| crystal | system | theory | remark | log10 of the relative uptake rate on Ru(0001) versus Si$_3$N$_4$ at 150 °C | log10 of the relative uptake rate on Ru(0001) versus Si$_3$N$_4$ at 250 °C | log10 of the relative uptake rate on Ru(0001) versus Si$_3$N$_4$ at 350 °C |
|---|---|---|---|---|---|---|
| bare Ru(0001) versus amorphous Si3N4 with 4.3 NH2 and 4.3 NH per nm² | initial uptake of tricarbonyl(2,3-dimethylbutadiene)ruthenium after the inhibitor trimethoxy(propyl)silane (100 Pa; a layer with a one-molecule gap in each cell wherever it stays), precursor at 10 Pa | transition-state theory on rev-vdW-DF2//r2SCAN+rVV10 (no better than guessing on published processes) | this method missed its lab check on sticking probabilities; first steps on ideal surfaces, not a film's selectivity; one patch of a glass that a learned potential made; the slab has a lower form; this approach missed its lab check on selectivity; uptake on Ru(0001) is rough | 17.5 | 15.0 | 13.3 |